Relaxed structures from a DFT study of WCl5 adsorbed on bare C54-TiSi2(001)

They can include metastable forms and reference structures, such as a clean host or a free molecule. Learned potentials proposed many of the starting structures, and made any amorphous part.

A slab (5 Cl, 64 Si, 32 Ti and 1 W atoms, net moment 1.3 μB), relaxed in r2SCAN+rVV10 with the first 48 atoms held:
102
Lattice="12.5473 0 0 -1.763 12.492 0 0 0 27" pbc="T T F"
Si 4.962 0.254 5
Ti 2.242 0.781 5
Si 12.07 1.307 5
Si 9.447 1.816 5
Ti 6.727 2.342 5
Si 4.008 2.869 5
Si 1.384 3.377 5
Ti 11.212 3.904 5
Si 8.493 4.43 5
Si 5.869 4.939 5
Ti 3.15 5.465 5
Si 0.43 5.992 5
Si 10.354 6.5 5
Ti 7.635 7.027 5
Si 4.915 7.553 5
Si 2.292 8.062 5
Ti -0.428 8.588 5
Si 9.4 9.115 5
Si 6.776 9.623 5
Ti 4.057 10.15 5
Si 1.337 10.676 5
Si -1.286 11.184 5
Ti 8.542 11.711 5
Si 5.822 12.238 5
Ti 0 0 7.127
Si 9.828 0.527 7.127
Si 7.204 1.035 7.127
Ti 4.485 1.562 7.127
Si 1.765 2.088 7.127
Si 11.689 2.596 7.127
Ti 8.97 3.123 7.127
Si 6.25 3.65 7.127
Si 3.627 4.158 7.127
Ti 0.907 4.684 7.127
Si 10.735 5.211 7.127
Si 8.112 5.719 7.127
Ti 5.392 6.246 7.127
Si 2.673 6.773 7.127
Si 0.049 7.281 7.127
Ti 9.877 7.808 7.127
Si 7.157 8.334 7.127
Si 4.534 8.842 7.127
Ti 1.815 9.369 7.127
Si -0.905 9.896 7.127
Si 9.019 10.404 7.127
Ti 6.299 10.931 7.127
Si 3.58 11.457 7.127
Si 0.956 11.965 7.127
Ti 10.758 1.562 9.241
Si 1.817 5.733 9.241
Si 5.39 9.882 9.241
Si 3.586 0.517 9.278
Si 0.913 1.057 9.269
Si 8.056 2.067 9.269
Si 5.384 2.606 9.278
Ti 2.7 3.128 9.326
Si -0.008 3.616 9.288
Si 9.921 4.095 9.29
Ti 7.202 4.689 9.291
Si 4.479 5.215 9.297
Ti 11.655 6.238 9.333
Si 8.966 6.755 9.262
Si 6.312 7.283 9.254
Ti 3.603 7.808 9.254
Si 0.894 8.332 9.254
Si 10.788 8.86 9.262
Ti 8.099 9.377 9.333
Si 2.728 10.399 9.297
Ti 0.005 10.927 9.291
Si 9.833 11.52 9.29
Si 7.215 11.999 9.288
Ti 4.506 12.487 9.326
Si 7.705 3.272 11.321
Si 2.199 4.616 11.322
Si 5.008 10.999 11.322
Si -0.5 12.343 11.32
Si 5.813 1.427 11.378
Si 3.157 1.695 11.377
Si -0.371 4.793 11.385
Ti 9.461 5.412 11.368
Si 6.64 6.123 11.35
Si 4.077 6.508 11.404
Ti 1.347 7.026 11.387
Si 11.143 7.732 11.391
Si 8.612 7.884 11.391
Ti 5.86 8.589 11.388
Si 3.13 9.107 11.404
Si 0.567 9.492 11.35
Ti 10.293 10.203 11.368
Si 7.577 10.822 11.386
Si 11.183 0.367 11.466
Ti 8.445 0.794 11.541
Ti 0.524 2.329 11.54
Si 10.334 2.757 11.466
Ti 4.937 3.87 11.472
Ti 2.27 11.744 11.472
W 4.485 1.561 13.483
Cl 6.991 0.857 13.743
Cl 1.98 2.264 13.743
Cl 5.028 3.915 13.821
Cl 2.177 11.701 13.821
Cl 4.486 1.562 15.866

A slab (5 Cl, 64 Si, 32 Ti and 1 W atoms, net moment 0.7 μB), relaxed in r2SCAN+rVV10 with the first 48 atoms held:
102
Lattice="12.5473 0 0 -1.763 12.492 0 0 0 27" pbc="T T F"
Si 4.962 0.254 5
Ti 2.242 0.781 5
Si 12.07 1.307 5
Si 9.447 1.816 5
Ti 6.727 2.342 5
Si 4.008 2.869 5
Si 1.384 3.377 5
Ti 11.212 3.904 5
Si 8.493 4.43 5
Si 5.869 4.939 5
Ti 3.15 5.465 5
Si 0.43 5.992 5
Si 10.354 6.5 5
Ti 7.635 7.027 5
Si 4.915 7.553 5
Si 2.292 8.062 5
Ti -0.428 8.588 5
Si 9.4 9.115 5
Si 6.776 9.623 5
Ti 4.057 10.15 5
Si 1.337 10.676 5
Si -1.286 11.184 5
Ti 8.542 11.711 5
Si 5.822 12.238 5
Ti 0 0 7.127
Si 9.828 0.527 7.127
Si 7.204 1.035 7.127
Ti 4.485 1.562 7.127
Si 1.765 2.088 7.127
Si 11.689 2.596 7.127
Ti 8.97 3.123 7.127
Si 6.25 3.65 7.127
Si 3.627 4.158 7.127
Ti 0.907 4.684 7.127
Si 10.735 5.211 7.127
Si 8.112 5.719 7.127
Ti 5.392 6.246 7.127
Si 2.673 6.773 7.127
Si 0.049 7.281 7.127
Ti 9.877 7.808 7.127
Si 7.157 8.334 7.127
Si 4.534 8.842 7.127
Ti 1.815 9.369 7.127
Si -0.905 9.896 7.127
Si 9.019 10.404 7.127
Ti 6.299 10.931 7.127
Si 3.58 11.457 7.127
Si 0.956 11.965 7.127
Si 3.576 0.497 9.249
Si 5.394 2.612 9.245
Ti 3.61 7.816 9.229
Si 10.79 8.875 9.243
Si 5.394 9.854 9.232
Si 0.93 1.008 9.314
Ti 10.757 1.559 9.318
Si 8.04 2.069 9.287
Ti 2.723 3.112 9.315
Si 0.02 3.587 9.255
Si 9.895 4.138 9.34
Ti 7.165 4.692 9.293
Si 4.459 5.272 9.282
Si 1.831 5.772 9.25
Ti 11.655 6.269 9.304
Si 8.952 6.76 9.288
Si 6.336 7.278 9.258
Si 0.875 8.343 9.32
Ti 8.089 9.366 9.278
Si 2.758 10.352 9.288
Ti 0.042 10.922 9.256
Si 9.845 11.477 9.272
Si 7.218 11.98 9.292
Ti 4.496 12.486 9.343
Si 2.241 4.605 11.304
Si -0.326 4.834 11.261
Si 11.15 7.755 11.319
Si 4.979 10.957 11.316
Si 11.281 0.164 11.378
Si 5.697 1.505 11.352
Si 3.158 1.586 11.355
Si 7.656 3.27 11.371
Ti 4.908 3.953 11.363
Si 6.625 6.087 11.359
Si 4.022 6.603 11.433
Si 8.568 7.968 11.384
Ti 5.877 8.586 11.403
Si 3.112 8.989 11.442
Si 0.476 9.662 11.438
Ti 10.295 10.166 11.403
Si 7.569 10.735 11.363
Ti 2.294 11.65 11.383
Si -0.423 12.176 11.439
Ti 0.492 2.374 11.498
Si 10.221 2.859 11.528
Ti 9.463 5.452 11.499
Ti 1.305 6.998 11.517
Ti 8.434 0.751 11.557
W 11.326 4.014 13.446
Cl 7.997 0.498 13.766
Cl 0.243 6.048 13.762
Cl 0.748 2.622 13.858
Cl 9.519 5.583 13.873
Cl 10.295 2.62 14.95

A slab (5 Cl, 64 Si, 32 Ti and 1 W atoms, net moment 0.9 μB), relaxed in r2SCAN+rVV10 with the first 48 atoms held:
102
Lattice="12.5473 0 0 -1.763 12.492 0 0 0 27" pbc="T T F"
Si 4.962 0.254 5
Ti 2.242 0.781 5
Si 12.07 1.307 5
Si 9.447 1.816 5
Ti 6.727 2.342 5
Si 4.008 2.869 5
Si 1.384 3.377 5
Ti 11.212 3.904 5
Si 8.493 4.43 5
Si 5.869 4.939 5
Ti 3.15 5.465 5
Si 0.43 5.992 5
Si 10.354 6.5 5
Ti 7.635 7.027 5
Si 4.915 7.553 5
Si 2.292 8.062 5
Ti -0.428 8.588 5
Si 9.4 9.115 5
Si 6.776 9.623 5
Ti 4.057 10.15 5
Si 1.337 10.676 5
Si -1.286 11.184 5
Ti 8.542 11.711 5
Si 5.822 12.238 5
Ti 0 0 7.127
Si 9.828 0.527 7.127
Si 7.204 1.035 7.127
Ti 4.485 1.562 7.127
Si 1.765 2.088 7.127
Si 11.689 2.596 7.127
Ti 8.97 3.123 7.127
Si 6.25 3.65 7.127
Si 3.627 4.158 7.127
Ti 0.907 4.684 7.127
Si 10.735 5.211 7.127
Si 8.112 5.719 7.127
Ti 5.392 6.246 7.127
Si 2.673 6.773 7.127
Si 0.049 7.281 7.127
Ti 9.877 7.808 7.127
Si 7.157 8.334 7.127
Si 4.534 8.842 7.127
Ti 1.815 9.369 7.127
Si -0.905 9.896 7.127
Si 9.019 10.404 7.127
Ti 6.299 10.931 7.127
Si 3.58 11.457 7.127
Si 0.956 11.965 7.127
Si 3.559 0.519 9.249
Si 8.062 2.079 9.244
Ti -0.881 6.248 9.24
Si 2.731 10.418 9.246
Si 0.914 1.055 9.299
Ti 10.759 1.567 9.337
Si 5.401 2.584 9.29
Ti 2.689 3.115 9.307
Si -0.033 3.683 9.324
Si 9.896 4.187 9.276
Ti 7.179 4.68 9.325
Si 4.499 5.191 9.269
Si 1.808 5.745 9.254
Si 8.961 6.763 9.266
Si 6.286 7.309 9.271
Ti 3.602 7.817 9.318
Si 0.889 8.323 9.291
Si 10.829 8.794 9.288
Ti 8.102 9.372 9.288
Si 5.375 9.899 9.289
Ti 0.018 10.921 9.295
Si 9.881 11.433 9.255
Si 7.23 11.958 9.256
Ti 4.519 12.489 9.266
Si 3.254 1.665 11.344
Si 7.671 3.197 11.33
Si 2.15 4.567 11.309
Si 6.747 6.139 11.343
Si 4.037 6.368 11.334
Si 8.635 7.971 11.334
Si 3.073 9.282 11.326
Si 11.286 0.07 11.354
Ti 8.525 0.776 11.377
Si 5.803 1.323 11.403
Si 10.237 3.033 11.372
Si 11.233 7.479 11.437
Si 0.507 9.535 11.396
Ti 10.37 10.114 11.389
Si 7.543 10.788 11.361
Si 4.993 11.158 11.4
Ti 2.265 11.711 11.392
Si -0.452 12.322 11.388
Ti 4.934 3.92 11.464
Si -0.455 5.047 11.455
Ti 9.386 5.486 11.495
Ti 1.386 7.011 11.499
Ti 5.843 8.575 11.473
Ti 0.442 2.371 11.571
W 5.379 6.246 13.382
Cl 0.495 2.406 13.828
Cl 3.011 6.899 13.845
Cl 4.821 3.956 13.87
Cl 7.744 5.585 13.852
Cl 5.92 8.533 13.889

A slab (5 Cl, 64 Si, 32 Ti and 1 W atoms, net moment 0.5 μB), relaxed in rev-vdW-DF2 with the first 48 atoms held:
102
Lattice="12.6175 0 0 -1.7729 12.5619 0 0 0 27.1512" pbc="T T F"
Si 4.99 0.255 5.028
Ti 2.255 0.785 5.028
Si 12.138 1.314 5.028
Si 9.5 1.826 5.028
Ti 6.765 2.355 5.028
Si 4.03 2.885 5.028
Si 1.392 3.396 5.028
Ti 11.275 3.926 5.028
Si 8.541 4.455 5.028
Si 5.902 4.967 5.028
Ti 3.168 5.496 5.028
Si 0.432 6.026 5.028
Si 10.412 6.536 5.028
Ti 7.678 7.066 5.028
Si 4.942 7.595 5.028
Si 2.305 8.107 5.028
Ti -0.43 8.636 5.028
Si 9.453 9.166 5.028
Si 6.814 9.677 5.028
Ti 4.08 10.207 5.028
Si 1.344 10.736 5.028
Si -1.293 11.247 5.028
Ti 8.59 11.777 5.028
Si 5.855 12.306 5.028
Ti 0 0 7.167
Si 9.883 0.53 7.167
Si 7.244 1.041 7.167
Ti 4.51 1.571 7.167
Si 1.775 2.1 7.167
Si 11.755 2.611 7.167
Ti 9.02 3.141 7.167
Si 6.285 3.67 7.167
Si 3.647 4.181 7.167
Ti 0.912 4.71 7.167
Si 10.795 5.24 7.167
Si 8.157 5.751 7.167
Ti 5.422 6.281 7.167
Si 2.688 6.811 7.167
Si 0.049 7.322 7.167
Ti 9.932 7.852 7.167
Si 7.197 8.381 7.167
Si 4.559 8.892 7.167
Ti 1.825 9.421 7.167
Si -0.91 9.951 7.167
Si 9.069 10.462 7.167
Ti 6.334 10.992 7.167
Si 3.6 11.521 7.167
Si 0.961 12.032 7.167
Si 3.614 0.518 9.319
Si 0.909 1.056 9.321
Ti 10.819 1.57 9.295
Si 8.11 2.085 9.321
Si 5.406 2.622 9.32
Si -0.003 3.642 9.343
Si 9.973 4.123 9.335
Ti 7.24 4.715 9.34
Si 4.51 5.242 9.346
Si 1.821 5.758 9.295
Si 9.022 6.797 9.313
Si 6.342 7.318 9.307
Ti 3.623 7.851 9.313
Si 0.905 8.385 9.307
Si 10.843 8.906 9.314
Si 5.426 9.944 9.295
Si 2.737 10.461 9.346
Ti 0.007 10.987 9.34
Si 9.892 11.579 9.335
Si 7.249 12.061 9.343
Ti 2.711 3.146 9.368
Ti 11.721 6.274 9.383
Ti 8.143 9.429 9.383
Ti 4.536 12.556 9.368
Si 5.85 1.419 11.425
Si 3.17 1.721 11.425
Si 7.74 3.3 11.39
Si 2.216 4.63 11.396
Ti 9.513 5.45 11.421
Si 6.678 6.145 11.427
Ti 1.363 7.068 11.437
Ti 5.883 8.634 11.437
Si 0.569 9.557 11.427
Ti 10.351 10.253 11.421
Si 5.03 11.072 11.396
Si -0.494 12.403 11.39
Si 11.259 0.347 11.523
Si 10.378 2.794 11.523
Ti 4.966 3.88 11.521
Si -0.37 4.834 11.459
Si 4.106 6.527 11.47
Si 11.211 7.762 11.46
Si 8.653 7.941 11.46
Si 3.141 9.176 11.47
Si 7.617 10.868 11.459
Ti 2.281 11.822 11.52
Ti 8.49 0.8 11.579
Ti 0.529 2.34 11.578
W 4.51 1.57 13.527
Cl 6.991 0.87 13.796
Cl 2.03 2.267 13.796
Cl 5.084 3.911 13.873
Cl 2.162 11.791 13.873
Cl 4.511 1.57 15.922

A slab (5 Cl, 64 Si, 32 Ti and 1 W atoms, net moment 0.7 μB), relaxed in vdW-DF2 with the first 48 atoms held:
102
Lattice="12.8861 0 0 -1.8106 12.8293 0 0 0 27.729" pbc="T T F"
Si 5.096 0.261 5.135
Ti 2.303 0.802 5.135
Si 12.396 1.342 5.135
Si 9.702 1.865 5.135
Ti 6.909 2.405 5.135
Si 4.116 2.946 5.135
Si 1.421 3.468 5.135
Ti 11.515 4.009 5.135
Si 8.722 4.55 5.135
Si 6.028 5.072 5.135
Ti 3.235 5.613 5.135
Si 0.442 6.154 5.135
Si 10.634 6.676 5.135
Ti 7.841 7.217 5.135
Si 5.048 7.757 5.135
Si 2.354 8.28 5.135
Ti -0.44 8.82 5.135
Si 9.654 9.361 5.135
Si 6.959 9.883 5.135
Ti 4.166 10.424 5.135
Si 1.373 10.964 5.135
Si -1.321 11.486 5.135
Ti 8.773 12.027 5.135
Si 5.979 12.568 5.135
Ti 0 0 7.319
Si 10.093 0.541 7.319
Si 7.399 1.063 7.319
Ti 4.606 1.604 7.319
Si 1.813 2.144 7.319
Si 12.005 2.666 7.319
Ti 9.212 3.207 7.319
Si 6.419 3.749 7.319
Si 3.725 4.27 7.319
Ti 0.931 4.811 7.319
Si 11.025 5.352 7.319
Si 8.331 5.873 7.319
Ti 5.538 6.415 7.319
Si 2.745 6.956 7.319
Si 0.05 7.478 7.319
Ti 10.144 8.019 7.319
Si 7.35 8.559 7.319
Si 4.656 9.081 7.319
Ti 1.864 9.622 7.319
Si -0.929 10.163 7.319
Si 9.262 10.685 7.319
Ti 6.469 11.226 7.319
Si 3.677 11.766 7.319
Si 0.982 12.288 7.319
Si 3.7 0.542 9.513
Si 0.916 1.091 9.509
Ti 11.049 1.604 9.479
Si 8.295 2.117 9.509
Si 5.512 2.665 9.513
Si -0.014 3.724 9.543
Si 10.197 4.186 9.505
Ti 7.404 4.803 9.546
Si 4.622 5.33 9.514
Si 1.846 5.865 9.467
Si 9.229 6.938 9.509
Si 6.472 7.45 9.482
Ti 3.701 8.018 9.519
Si 0.929 8.586 9.482
Si 11.058 9.099 9.509
Si 5.555 10.171 9.467
Si 2.779 10.707 9.513
Ti -0.002 11.234 9.546
Si 10.09 11.851 9.505
Si 7.415 12.312 9.543
Ti 2.767 3.217 9.568
Ti 11.969 6.424 9.602
Ti 8.318 9.612 9.602
Ti 4.634 12.82 9.569
Si 7.929 3.321 11.598
Si 2.227 4.767 11.617
Ti 9.747 5.518 11.594
Si 4.209 6.547 11.641
Ti 1.414 7.233 11.587
Ti 5.987 8.803 11.587
Si 3.192 9.489 11.641
Ti 10.54 10.519 11.594
Si 5.174 11.269 11.617
Si -0.529 12.715 11.598
Si 5.959 1.471 11.651
Si 3.253 1.736 11.65
Ti 5.077 3.966 11.724
Si -0.344 4.927 11.691
Si 6.78 6.315 11.662
Si 8.845 7.996 11.719
Si 11.442 8.041 11.719
Si 0.622 9.721 11.662
Si 7.745 11.109 11.691
Ti 2.324 12.07 11.723
Ti 8.638 0.787 11.81
Ti 0.573 2.421 11.809
Si 11.515 0.467 11.854
Si 10.582 2.741 11.854
W 4.606 1.603 13.811
Cl 7.228 0.836 14.112
Cl 1.985 2.368 14.113
Cl 5.193 4.02 14.14
Cl 2.207 12.017 14.14
Cl 4.607 1.604 16.246

A slab (5 Cl, 64 Si, 32 Ti and 1 W atoms, net moment 0.6 μB), relaxed in optB88-vdW with the first 48 atoms held:
102
Lattice="12.6778 0 0 -1.7814 12.6219 0 0 0 27.2808" pbc="T T F"
Si 5.014 0.257 5.052
Ti 2.265 0.789 5.052
Si 12.195 1.321 5.052
Si 9.545 1.835 5.052
Ti 6.797 2.366 5.052
Si 4.05 2.899 5.052
Si 1.398 3.412 5.052
Ti 11.329 3.945 5.052
Si 8.581 4.476 5.052
Si 5.93 4.99 5.052
Ti 3.183 5.522 5.052
Si 0.434 6.054 5.052
Si 10.462 6.568 5.052
Ti 7.714 7.1 5.052
Si 4.966 7.632 5.052
Si 2.316 8.146 5.052
Ti -0.433 8.677 5.052
Si 9.498 9.21 5.052
Si 6.847 9.723 5.052
Ti 4.099 10.256 5.052
Si 1.351 10.787 5.052
Si -1.299 11.3 5.052
Ti 8.631 11.833 5.052
Si 5.883 12.365 5.052
Ti 0 0 7.201
Si 9.93 0.532 7.201
Si 7.279 1.046 7.201
Ti 4.532 1.578 7.201
Si 1.783 2.11 7.201
Si 11.811 2.623 7.201
Ti 9.063 3.156 7.201
Si 6.315 3.688 7.201
Si 3.665 4.201 7.201
Ti 0.916 4.733 7.201
Si 10.847 5.265 7.201
Si 8.196 5.779 7.201
Ti 5.448 6.311 7.201
Si 2.701 6.843 7.201
Si 0.049 7.357 7.201
Ti 9.98 7.889 7.201
Si 7.231 8.421 7.201
Si 4.581 8.934 7.201
Ti 1.834 9.466 7.201
Si -0.914 9.999 7.201
Si 9.113 10.512 7.201
Ti 6.364 11.045 7.201
Si 3.617 11.576 7.201
Si 0.966 12.089 7.201
Ti 10.87 1.578 9.329
Si 1.824 5.78 9.331
Si 6.369 7.348 9.343
Si 0.913 8.43 9.343
Si 5.458 9.997 9.331
Si 3.634 0.526 9.36
Si 0.909 1.065 9.361
Si 8.153 2.091 9.361
Si 5.429 2.629 9.36
Ti 2.723 3.162 9.412
Si -0.003 3.657 9.384
Si 10.023 4.131 9.375
Ti 7.279 4.734 9.386
Si 4.538 5.254 9.377
Ti 11.776 6.307 9.435
Si 9.072 6.826 9.353
Ti 3.641 7.889 9.365
Si 10.887 8.951 9.354
Ti 8.183 9.471 9.435
Si 2.744 10.523 9.377
Ti 0.003 11.044 9.386
Si 9.937 11.646 9.375
Si 7.284 12.121 9.384
Ti 4.559 12.615 9.412
Si 7.785 3.302 11.431
Si 2.214 4.662 11.441
Ti 9.566 5.462 11.45
Si 5.067 11.116 11.441
Si -0.504 12.476 11.431
Si 5.877 1.43 11.471
Si 3.187 1.725 11.471
Si -0.369 4.843 11.503
Si 6.704 6.19 11.475
Si 4.141 6.501 11.493
Ti 1.378 7.106 11.459
Si 11.261 7.834 11.513
Si 8.699 7.944 11.513
Ti 5.903 8.671 11.46
Si 3.141 9.277 11.493
Si 0.577 9.588 11.475
Ti 10.393 10.315 11.45
Si 7.65 10.935 11.503
Si 11.308 0.386 11.596
Ti 8.521 0.799 11.628
Ti 0.541 2.357 11.628
Si 10.432 2.77 11.596
Ti 4.993 3.895 11.559
Ti 2.289 11.881 11.558
W 4.532 1.577 13.579
Cl 7.036 0.863 13.854
Cl 2.028 2.289 13.854
Cl 5.107 3.931 13.92
Cl 2.173 11.846 13.92
Cl 4.533 1.578 15.979

The free adsorbate (5 Cl and 1 W atoms, net moment 1 μB), relaxed in optB88-vdW:
6
pbc="F F F"
W -0.037 0.007 -0.012
Cl 0.769 0.287 -2.172
Cl -2.15 0.07 -0.752
Cl -0.77 -0.278 2.172
Cl 1.097 -1.934 0.137
Cl 1.091 1.848 0.627

A slab (5 Cl, 64 Si, 32 Ti and 1 W atoms, net moment 0.4 μB), relaxed in rev-vdW-DF2 with the first 48 atoms held:
102
Lattice="12.6175 0 0 -1.7729 12.5619 0 0 0 27.1512" pbc="T T F"
Si 4.99 0.255 5.028
Ti 2.255 0.785 5.028
Si 12.138 1.314 5.028
Si 9.5 1.826 5.028
Ti 6.765 2.355 5.028
Si 4.03 2.885 5.028
Si 1.392 3.396 5.028
Ti 11.275 3.926 5.028
Si 8.541 4.455 5.028
Si 5.902 4.967 5.028
Ti 3.168 5.496 5.028
Si 0.432 6.026 5.028
Si 10.412 6.536 5.028
Ti 7.678 7.066 5.028
Si 4.942 7.595 5.028
Si 2.305 8.107 5.028
Ti -0.43 8.636 5.028
Si 9.453 9.166 5.028
Si 6.814 9.677 5.028
Ti 4.08 10.207 5.028
Si 1.344 10.736 5.028
Si -1.293 11.247 5.028
Ti 8.59 11.777 5.028
Si 5.855 12.306 5.028
Ti 0 0 7.167
Si 9.883 0.53 7.167
Si 7.244 1.041 7.167
Ti 4.51 1.571 7.167
Si 1.775 2.1 7.167
Si 11.755 2.611 7.167
Ti 9.02 3.141 7.167
Si 6.285 3.67 7.167
Si 3.647 4.181 7.167
Ti 0.912 4.71 7.167
Si 10.795 5.24 7.167
Si 8.157 5.751 7.167
Ti 5.422 6.281 7.167
Si 2.688 6.811 7.167
Si 0.049 7.322 7.167
Ti 9.932 7.852 7.167
Si 7.197 8.381 7.167
Si 4.559 8.892 7.167
Ti 1.825 9.421 7.167
Si -0.91 9.951 7.167
Si 9.069 10.462 7.167
Ti 6.334 10.992 7.167
Si 3.6 11.521 7.167
Si 0.961 12.032 7.167
Si 3.587 0.526 9.302
Si 8.113 2.096 9.298
Si 5.424 2.601 9.342
Si 9.944 4.205 9.329
Si 4.536 5.222 9.316
Si 1.809 5.768 9.306
Ti -0.886 6.283 9.293
Si 9.019 6.808 9.318
Si 6.31 7.348 9.318
Si 0.902 8.371 9.344
Si 10.884 8.845 9.333
Ti 8.146 9.423 9.339
Si 5.414 9.953 9.342
Si 2.74 10.469 9.301
Ti 0.019 10.982 9.345
Si 9.944 11.501 9.308
Si 7.261 12.021 9.309
Ti 4.544 12.56 9.321
Si 0.913 1.062 9.351
Ti 10.818 1.576 9.384
Ti 2.705 3.133 9.357
Si -0.029 3.699 9.371
Ti 7.223 4.707 9.367
Ti 3.619 7.86 9.361
Si 11.341 0.083 11.426
Ti 8.566 0.779 11.429
Si 3.272 1.684 11.419
Si 10.294 3.035 11.442
Si 7.712 3.231 11.404
Si 2.171 4.584 11.381
Si 6.792 6.154 11.398
Si 4.052 6.422 11.39
Si 8.678 8.023 11.408
Si 3.1 9.319 11.403
Ti 10.429 10.175 11.436
Si 7.592 10.842 11.436
Ti 2.284 11.779 11.443
Si 5.833 1.336 11.47
Ti 4.962 3.954 11.517
Si -0.45 5.059 11.513
Ti 9.437 5.516 11.535
Ti 1.398 7.046 11.539
Si 11.286 7.539 11.498
Ti 5.877 8.611 11.526
Si 0.519 9.599 11.466
Si 5.024 11.217 11.468
Si -0.453 12.383 11.453
Ti 0.445 2.38 11.62
W 5.411 6.278 13.431
Cl 0.506 2.437 13.881
Cl 4.831 3.99 13.923
Cl 7.764 5.616 13.898
Cl 3.054 6.935 13.891
Cl 5.971 8.564 13.942

A slab (5 Cl, 64 Si, 32 Ti and 1 W atoms, net moment 0.6 μB), relaxed in vdW-DF2 with the first 48 atoms held:
102
Lattice="12.8861 0 0 -1.8106 12.8293 0 0 0 27.729" pbc="T T F"
Si 5.096 0.261 5.135
Ti 2.303 0.802 5.135
Si 12.396 1.342 5.135
Si 9.702 1.865 5.135
Ti 6.909 2.405 5.135
Si 4.116 2.946 5.135
Si 1.421 3.468 5.135
Ti 11.515 4.009 5.135
Si 8.722 4.55 5.135
Si 6.028 5.072 5.135
Ti 3.235 5.613 5.135
Si 0.442 6.154 5.135
Si 10.634 6.676 5.135
Ti 7.841 7.217 5.135
Si 5.048 7.757 5.135
Si 2.354 8.28 5.135
Ti -0.44 8.82 5.135
Si 9.654 9.361 5.135
Si 6.959 9.883 5.135
Ti 4.166 10.424 5.135
Si 1.373 10.964 5.135
Si -1.321 11.486 5.135
Ti 8.773 12.027 5.135
Si 5.979 12.568 5.135
Ti 0 0 7.319
Si 10.093 0.541 7.319
Si 7.399 1.063 7.319
Ti 4.606 1.604 7.319
Si 1.813 2.144 7.319
Si 12.005 2.666 7.319
Ti 9.212 3.207 7.319
Si 6.419 3.749 7.319
Si 3.725 4.27 7.319
Ti 0.931 4.811 7.319
Si 11.025 5.352 7.319
Si 8.331 5.873 7.319
Ti 5.538 6.415 7.319
Si 2.745 6.956 7.319
Si 0.05 7.478 7.319
Ti 10.144 8.019 7.319
Si 7.35 8.559 7.319
Si 4.656 9.081 7.319
Ti 1.864 9.622 7.319
Si -0.929 10.163 7.319
Si 9.262 10.685 7.319
Ti 6.469 11.226 7.319
Si 3.677 11.766 7.319
Si 0.982 12.288 7.319
Ti 6.453 0.003 9.529
Si 3.675 0.57 9.481
Si 0.913 1.114 9.518
Si 8.281 2.172 9.482
Si 5.542 2.682 9.508
Si 0.006 3.751 9.546
Si 10.174 4.281 9.503
Si 4.641 5.332 9.498
Si 1.815 5.886 9.504
Ti 11.966 6.433 9.549
Si 9.22 6.95 9.479
Si 6.423 7.477 9.524
Si 0.91 8.545 9.54
Si 11.121 9.021 9.497
Ti 8.316 9.617 9.544
Si 5.54 10.144 9.513
Si 2.78 10.68 9.47
Si 10.163 11.78 9.487
Si 7.388 12.267 9.476
Ti 11.036 1.591 9.568
Ti 2.78 3.202 9.55
Ti 7.39 4.8 9.583
Ti 3.692 8.035 9.554
Ti 0.018 11.235 9.566
Ti 8.721 0.776 11.582
Si 5.963 1.513 11.638
Si 10.625 3.161 11.645
Si 2.156 4.691 11.587
Si 4.121 6.51 11.583
Si 8.799 8.113 11.602
Si 3.177 9.588 11.628
Ti 10.638 10.421 11.568
Si 7.764 11.128 11.646
Si 5.168 11.36 11.647
Ti 2.347 12.046 11.587
Si 11.521 0.044 11.674
Si 3.399 1.693 11.653
Si 8.047 3.286 11.67
Ti 5.045 4.036 11.721
Ti 9.676 5.62 11.676
Si 6.897 6.274 11.664
Ti 5.983 8.782 11.729
Si 0.612 9.774 11.688
Si -0.528 12.767 11.654
Ti 0.449 2.417 11.821
Ti 1.456 7.201 11.769
Si 11.375 7.924 11.842
Si -0.648 5.764 12.182
W 5.455 6.423 13.716
Cl 0.457 2.606 14.12
Cl 4.832 4.066 14.185
Cl 3.016 7.123 14.213
Cl 6.004 8.792 14.207
Cl 7.731 5.796 14.478
